Calculated properties

otherwise clean Si(001)-2×1, reaction SnH3* → SnH2* + H* (decomposition of an adsorbed fragment; the group's H moves to a surface Si atom that is three or more bonds from its site, and its Sn atom bonds to a surface Si atom that is two bonds from its site) at the two atoms of one dimer (Si-SnH3 and Si-H), 2.36 nm² cell
functional: rev-vdW-DF2//r2SCAN+rVV10
remark: not checked against measurements; a state with two lone dangling bonds may have a lower, spin-polarized form
reaction energy: -0.85 eV

chlorine-passivated Si0.5Ge0.5(100)-2×1 surface with a single Cl bonded to every dimer atom, etch step (*Ge)GeCl3 + Cl2(g) → *GeCl + GeCl4(g) (Cl2 breaking the last Ge-Ge back bond; once the site has reacted with 2 Cl2), starting coordination of the Ge site: 3 Cl at 2.17, 2.17, 2.19 Å + 1 Ge at 2.57 Å, scissile bond 2.57 Å, A_cell = 1.22 nm²
functional: r2SCAN+rVV10
remark: not checked against measurements; includes the strain of a crowded layer; may include the relief of strain in an etched pit; one random arrangement of the alloy
reaction energy (from the separated reactants to the separated products): -3.10 eV

unsupported monolayer h-BN, recoil ejection of B from the surface, outermost B held by 3 B-N bonds to the surface, knocked at 25° to the outward normal with a random open azimuth, 21.0 eV recoil, single trajectory, 4.06 nm² slab cell, 0 K
functional: r2SCAN molecular dynamics
gain in potential energy (at 38.08 fs): 16.95 eV
gain in potential energy (at 50.62 fs): 17.67 eV

protonolysis reaction Al(CH3)(OH)Cl(g) + H2O(g) → Al(OH)2Cl(g) + CH4(g)
functional: transition-state theory with Eckart tunneling on PBE0-D3(BJ)//ωB97X-D3(BJ)
remark: the same calculation in ωB97M-V missed its lab check on rates
log10 of the rate constant in cm³ molecule⁻¹ s⁻¹ (100 °C, high-pressure limit): -12.3
log10 of the rate constant in cm³ molecule⁻¹ s⁻¹ (200 °C, high-pressure limit): -12.5
log10 of the rate constant in cm³ molecule⁻¹ s⁻¹ (300 °C, high-pressure limit): -12.6
log10 of the rate constant in cm³ molecule⁻¹ s⁻¹ (400 °C, high-pressure limit): -12.7

gas-phase dissociation IrCp(vtms) → IrCp + SiMe3(vinyl), vtms: vinyltrimethylsilane
functional: PBE0-D3(BJ)//ωB97X-D3(BJ)
remark: not checked against measurements
bond dissociation energy at 0 K: 3.55 eV

In3AlAs4 (P-43m, No. 215), rhenium dopant on an indium site, ordered compound, μ_i set to the pure elements
functional: rev-vdW-DF2 with HSE06 band edges
remark: not checked against measurements
formation energy with Fermi level in mid gap: 2.97 eV
most stable charge with Fermi level in mid gap: 1 e

Ta-O bond breaking by F⁻(aq) in Ta2O5 modeled as a TaO(OH)2-OTaO(OH)2 cluster, microsolvated by 3 extra waters, 1 mol/L etchant, metal binds the entering ligand first
functional: ωB97M-V/C-PCM//B3LYP-D4
remark: this method missed its lab check; includes the metal's uptake of water; the metal may hold too few waters; forms with a further bridge, which can be much lower, were left out
Gibbs energy of the reactant complex relative to the separated reactants (25 °C): -113.6 kJ/mol
Gibbs energy of the first transition state relative to the separated reactants (Ta-F forms, 25 °C): -108.6 kJ/mol
Gibbs energy of the intermediate relative to the separated reactants (with the bond whole and a new group other than water on the metal, 25 °C): -175.1 kJ/mol
Gibbs energy of the second transition state relative to the separated reactants (Ta-O breaks, 25 °C): -99.9 kJ/mol

Hf at the Σ9 (114)[1-10] symmetric tilt grain boundary in bcc Mo, one solute atom per 0.84 nm²
functional: r2SCAN
remark: not checked against measurements
free-surface segregation energy from a substitutional site in bulk Mo (negative if bound) (solute at its most stable site on either fracture surface): -0.79 eV

parallel bilayer of GaSe-type InTe in AbbA BccB stacking, registry given bottom first, anions in caps
functional: r2SCAN+rVV10
remark: not checked against measurements
electrostatic potential step (vacuum above minus below): -32.8 mV
mean electrostatic potential at the upper layer's atoms minus the lower's: -33.7 mV
electron transfer from the lower layer to the upper: 1.07 ×10¹² cm⁻²

a-GaZnO (Ga:Zn = 1:2), O atom (bonded to 1 Ga and 2 Zn; 2.84 Å from the defect) at an O vacancy holding one H (charge +1; as H on metal; the missing O was bonded to 2 Ga and 1 Zn; nearest metals Ga at 2.1 Å, Zn at 2.3 Å, Ga at 2.4 Å, Ga at 3.0 Å and Zn at 3.2 Å)
functional: r2SCAN
remark: not checked against measurements; a learned potential made the glass; includes a lasting rearrangement of the glass; without the cell's charged background, about 0.2 eV higher per unit of positive charge; with the core hole its sign may differ
initial-state O 1s binding-energy shift (relative to its element's mean in the defect-free film): -0.37 eV
initial-state O 1s binding-energy shift (relative to the same atom without the defect): -0.19 eV

a-In–Ga–Zn–O with cation ratio In:Ga:Zn = 2:1:3, 13 O atoms (those within 4 Å of the defect) at an O vacancy (charge +2; the missing O was bonded to 2 In and 2 Zn; nearest metals Zn at 2.1 Å, In at 2.3 Å, In at 2.3 Å, Zn at 2.4 Å and Zn at 3.5 Å)
functional: r2SCAN
remark: not checked against measurements; a learned potential made the glass; without the cell's charged background, about 0.2 eV higher per unit of positive charge
mean initial-state O 1s binding-energy shift (relative to the same atoms without the defect): 0.22 eV

reaction Zr(N(CH3)2)2* + H* → Zr(N(CH3)2)* + HN(CH3)2* on Al-terminated D023-ZrAl3(110)
functional: rev-vdW-DF2
remark: this method missed its lab check; the saddle is only one stage's, and another may be higher; DFT didn't follow the whole path
activation barrier from the separately adsorbed reactants: 1.41 eV

niobium diboride (P6/mmm, No. 191), rhenium dopant on a niobium site
functional: optB86b-vdW on r2SCAN geometries
remark: not checked against measurements
solution energy (against bulk Re and bulk Nb): 2.94 eV

structurally amorphous Mo30Si45C25, generated by the melt-quench method, ionic motion neglected
functional: r2SCAN + Kubo-Greenwood on PBEsol geometries
remark: this method missed its lab check on glasses; the true value may be far higher, owing to localization; glasses richer in Si come out far too low; some light atoms bonded to each other; a learned potential made the glass
residual resistivity: 310 μΩ cm

wet-etch step in which aqueous HF2⁻ cleaves the SiC or SiCO model cluster SiF3-C(SiH3)3 at the Si-C bond, 3 additional explicit water molecules, 1 M etchant, associative mechanism
functional: PBE0-D3(BJ)/SMD//B3LYP-D4
remark: this method missed its lab check
Gibbs energy of the reactant complex relative to the separated reactants (25 °C): 33.5 kJ/mol
Gibbs energy of the first intermediate relative to the separated reactants (adduct, 25 °C): 5.4 kJ/mol
Gibbs energy of the second transition state relative to the separated reactants (Si-F forms and H transfer, 25 °C): 22.2 kJ/mol
Gibbs energy of the second intermediate relative to the separated reactants (adduct, 25 °C): 13.8 kJ/mol
Gibbs energy of the third intermediate relative to the separated reactants (with the bond broken and a new group on the center, 25 °C): 71.5 kJ/mol
Gibbs energy of the product complex relative to the separated reactants (25 °C): -98.1 kJ/mol

hafnium zirconate (Pc, No. 7), defect pair of an aluminum dopant on a zirconium site and a fluorine dopant on an oxygen site, polar orthorhombic phase, Hf and Zr in alternate (001) planes, charge +1, spin 1/2, on the O site with 2 Hf and 1 Zr at a mean 2.11 Å, about C1 symmetry, nucleus: Hf with 7 O at 2.02 to 2.30 Å, 2.3 Å from the atom with the most spin
functional: HSE06
remark: a lower, rearranged state exists; the isotropic part lacks core polarization
principal ¹⁷⁷Hf hyperfine value (smallest in size): -9.01 MHz
principal ¹⁷⁷Hf hyperfine value (middle in size): -9.21 MHz
principal ¹⁷⁷Hf hyperfine value (largest in size): -9.81 MHz

Ta4N5 (I4/m, No. 87), indium dopant on a tantalum site, chemical potentials bounded by the elemental phases or spontaneous vacancy formation, competing compounds not considered
functional: PBEsol on r2SCAN geometries
remark: not checked against measurements
solution energy (Ta-rich, In from bulk In): 4.90 eV
solution energy (N-rich, In from bulk In): 2.06 eV

monoclinic zirconium oxide (P2_1/c, No. 14), defect pair of an aluminum dopant on a zirconium site and a chlorine dopant on an oxygen site, charge -1, spin 1/2, on the O site with 3 Zr at a mean 2.09 Å, about C1 symmetry, nucleus: Zr with 7 O at 2.05 to 2.30 Å, 3.29 Å from the atom with the most spin
functional: r2SCAN on HSE06 geometries
remark: not checked against measurements
quadrupole coupling eQVzz/h of ⁹¹Zr: -21.8 MHz

amorphous InGaZnO4 of low density (4.75 g/cm³), metal atom (of those within 4 Å) whose 1s level changes most at interstitial H (charge +1)
functional: LAK ΔSCF on r2SCAN geometries
remark: not checked against measurements; a learned potential made the glass; without the cell's charged background, about 0.2 eV higher per unit of positive charge; some sites aren't minima in HSE06; some sites include a lasting rearrangement of the glass
core-level Zn 2p binding-energy shift (relative to its element's mean in the defect-free film, mean over 12 sites where that is Zn): 0.38 eV
core-level Zn 2p binding-energy shift (relative to its element's mean in the defect-free film, lowest of 12 sites where that is Zn): -0.20 eV
core-level Zn 2p binding-energy shift (relative to its element's mean in the defect-free film, highest of 12 sites where that is Zn): 0.90 eV
core-level Zn 2p binding-energy shift (relative to its element's mean in the defect-free film, mean over the 5 sites where it's bonded to 3 O): 0.61 eV

diffusion of the Mo vacancy in bulk tetragonal MoSi2
functional: RPBE+D4
remark: the same calculation in r2SCAN missed its lab check; its electronic state is unsure; its dispersion energy is unsure
migration barrier: 5.60 eV

reaction H2* + Cl* → HCl* + H* on Si-terminated HfSi(210) (axes b < c < a)
functional: optB88-vdW//rev-vdW-DF2
remark: the same calculation in rev-vdW-DF2 missed its lab check; freeing the products takes more than this barrier; a reactant or product has no intact minimum
activation barrier from the separately adsorbed reactants: 1.58 eV

TiSi2O6 in non-crystalline form, one Cl2 molecule, lowest-energy solute site in one amorphous cell, centred 3.08 Å from the nearest atom of the solute-free host, minimum solute–host separation r(Cl–Ti) = 2.97 Å
functional: r2SCAN on r2SCAN+rVV10 geometries
remark: not checked against measurements; a learned potential made the glass; for the intact gas, which may also react with the glass
solution energy (from the free gas, negative if bound): -0.28 eV

o-hafnium dioxide (Pca2_1, No. 29), tungsten dopant on a hafnium site, total magnetic moment 1 μB for q = -5 and 0 μB for q = -6
functional: r2SCAN
remark: one charge is never the lowest (negative U); the same atoms are lower as another defect; an unsure charge correction; one charge would lose its carrier to a band; such energies were too low in their lab check
vertical photoionization energy (electron release from charge -6): 1.04 eV
vertical emission energy if radiative (hole capture at charge -6): 3.90 eV

Co(CH2CHCH2)(CO)3/NH3 thermal ALD process for Co on Co(0001), doses: 10 Pa for 2 s then 100 Pa for 10 s, with 5 s purges
functional: a mean-field microkinetic model on RPBE//rev-vdW-DF2 (worse than guessing on published processes)
remark: this model missed its lab check; the model has no sink for the precursor's carbon, so any that stays limits growth; saturation is unsure, as dense layers rebuild the surface; no growth of Co, with solid C favoured; that may be false, as this functional puts deposition too far uphill
net Co growth per cycle (100 °C): 0.0054 atoms/nm²
net Co growth per cycle (200 °C): 0.0080 atoms/nm²
net Co growth per cycle (300 °C): 0.015 atoms/nm²
net Co growth per cycle (400 °C): 0.056 atoms/nm²

gallium(III) arsenide (F-43m, No. 216), Ga-site Sn at the As core of the vacancy-type Frank partial dislocation, partial with b = 1/3⟨111⟩ bounding a (111) stacking fault, ξ ∥ ⟨110⟩, lowest-energy core of those found, 1 defect per 16.0 Å of line length
functional: r2SCAN
remark: this method missed its lab check in Si; includes the potential of a charged line, which depends on the cell
binding energy to the dislocation (positive if they attract, Fermi level 0.09 eV above the valence band): 0.42 eV
binding energy to the dislocation (positive if they attract, Fermi level 0.85 eV above the valence band): 0.79 eV

rhodium aluminide (Pm-3m, No. 221), lithium diffusion via vacancies, replacing rhodium, with a rhodium-site vacancy as its partner
functional: PBEsol on r2SCAN geometries
remark: not checked against measurements
solute-vacancy binding energy (positive if they attract): 0.06 eV

TiN (Fm-3m), ordered alloy with Si on 1 of 8 Ti sites, neutral Ti7SiN8 cell of symmetry Fm-3m
functional: r2SCAN
remark: good to about 1 Å³
volume change per Si atom (from the pure host): -3.2 Å³

2-atom gold cluster on the bare (110) surface of rutile TiO2, unreacted with the surface
functional: PBEsol
remark: the same calculation in r2SCAN+rVV10 missed its lab check; depends on the slab's thickness
energy of the heaped or upright form less the flat-lying form: 0.72 eV

O vacancy with 2 N in place of 2 O beside it near the interface of orthorhombic HfO2(100) on amorphous SiO2, offset 0.7 Å from interface no. 1 toward the interior of the orthorhombic HfO2
functional: TASK
remark: one site in one model; the defect moves or rebonds away from this site; includes a wider rearrangement of the stack; the same calculation in HSE06 missed its lab check
transition level above valence band of orthorhombic HfO2 (0/-2): 4.88 eV

a-InZnO (In:Zn = 1:2), O atom (bonded to 3 Zn; 1.67 Å from the defect) at interstitial H (charge -1; as a hydroxyl; nearest metals Zn at 2.2 Å, Zn at 2.5 Å, Zn at 2.6 Å, In at 2.8 Å and In at 2.9 Å)
functional: r2SCAN
remark: not checked against measurements; a learned potential made the glass; it may ionize in a larger cell; metals trap two of the electrons, and in HSE06 such forms are almost never as stable as charge +1; without the cell's charged background, about 0.2 eV higher per unit of positive charge; with the core hole its sign may differ
initial-state O 1s binding-energy shift (relative to its element's mean in the defect-free film): -0.39 eV
initial-state O 1s binding-energy shift (relative to the same atom without the defect): 0.04 eV

C-type scandium(III) oxide, indium hopping between interstitial positions, path: the lowest for long-range travel, charge +1
functional: r2SCAN
remark: a rival form or path lies close; not checked against measurements
migration barrier at a hydrostatic volume change of -1.5%: 1.615 eV
migration barrier at a hydrostatic volume change of +1.5%: 1.298 eV
migration barrier at -2% biaxial strain in the (001) plane in the most favourable orientation: 1.715 eV
migration barrier at +2% biaxial strain in the (001) plane in the most favourable orientation: 1.201 eV
migration barrier at -1% strain under uniaxial stress along [110] in the most favourable orientation: 1.474 eV
migration barrier at +1% strain under uniaxial stress along [110] in the most favourable orientation: 1.368 eV

beta-Ga2O3 (C2/m), Be on Ga's site next to interstitial Li, charge 0, at a 4-fold site of Ga, Cs symmetry, local vibrational mode: the highest of 2
functional: HSE06 at r2SCAN's lattice
remark: its lab check passed, but had no case like this
harmonic wavenumber: 983 cm-1